Compound, Space group, Method, Mean atoms-in-molecules (AIM) basin volume for V [Å³], Mean atoms-in-molecules (AIM) basin volume for Ir [Å³], Mean atoms-in-molecules (AIM) basin volume for Al [Å³]
AlIrV6, "Pm-3, cubic", r2SCAN, 11.9, 22.7, 14.0